Computed values

| Formula | Symmetry | Theory | Result |
|---|---|---|---|
| La3CrS6 | Pnnm | r2SCAN | bulk modulus B_0 78 GPa |
| KBeAs | Pnma | r2SCAN | 3p-projected electron count per K site in the occupied bands 6.0; occupied K 3p band center relative to the valence band maximum -14.55 eV; 4s-projected electron count per As site in the occupied bands 1.4; occupied As 4s band center relative to the valence band maximum -9.95 eV; 4p-projected electron count per As site in the occupied bands 4.0; occupied As 4p band center relative to the valence band maximum -1.97 eV |
| C8H5Mn2NO8 | P-1 | r²SCAN+rVV10 | 2p-projected electron count per N site in the occupied bands 3.3; occupied N 2p band center relative to the valence band maximum -6.28 eV; 1s-projected electron count per H site in the occupied bands 0.4; occupied H 1s band center relative to the valence band maximum -8.36 eV; 3d-projected electron count per Mn site in the occupied bands 5.2; occupied Mn 3d band center relative to the valence band maximum -2.28 eV |
| ScZr2AgN | P4/mmm | r2SCAN | atomic volume 17.6 Å^3/atom |
| Li4CrO4 | Cmcm | r²SCAN+U | mean Cr spin magnetic moment including the spin polarization it induces 2 Bohr magnetons |
| Na5CoO2(CO3) | P2 | r²SCAN+U | 3d-projected electron count per Co site in the occupied bands 7.5; occupied Co 3d band center relative to the valence band maximum -1.70 eV; 2p-projected electron count per C site in the occupied bands 1.4; occupied C 2p band center relative to the valence band maximum -7.22 eV; 2p-projected electron count per O site in the occupied bands 5.0; occupied O 2p band center relative to the valence band maximum -3.33 eV |
| Pd2AgAu | P4/mmm | r2SCAN | Pd 4d contribution to N(E_F) in states per eV per Pd atom 0.63; Ag 4d contribution to N(E_F) in states per eV per Ag atom 0.068; Au 5d contribution to N(E_F) in states per eV per Au atom 0.17 |
| Ba2Cu2HfS5 | C2/m | r2SCAN | m_e* along b 0.28 m_e; m_e* (12° from [10−1]) 0.66 m_e; m_e* (13° from [101]) 2.7 m_e |
| PdPt4Se8 | R-3m | r2SCAN | mean imaginary part of the interband dielectric function from 800 to 2500 nm 20 |
| Ge3As2P | C2/m | r²SCAN+rVV10 | bulk modulus B_0 34 GPa |
| Co3OF5 | P-1 | r²SCAN+U | Pugh's ratio B/G 2.88; compressional wave velocity 6.21 km s⁻¹; transverse speed of sound 3.02 km s⁻¹; mean acoustic wave velocity 3.40 km s⁻¹; θ_Debye 452 K; amorphous limit of the lattice thermal conductivity 1.4 W m-1 K-1 |
| ZnAlAsS | R3m | r2SCAN | NN Al–S separation 2.31 Å; NN Al–As separation 2.41 Å; NN Zn–S separation 2.41 Å |
| TmZn3 | Pnma | r2SCAN | C44 48.4 GPa; C55 53.2 GPa; C66 67.9 GPa |
| Mg2MnTiN4 | P2/m | r2SCAN | Ti NQCC (absolute value) 3.83 MHz; frequency of the uppermost Ti NQR line 0.805 MHz |
| ScHf3Cu2 | P4mm | r2SCAN | reflectance (λ = 450 nm) 53 %; reflectance (λ = 550 nm) 57 %; reflectance (λ = 633 nm) 53 %; reflectance (λ = 650 nm) 53 % |
| K2DyNpO6 | Fm-3m | r2SCAN | formation enthalpy -2.88 eV per atom |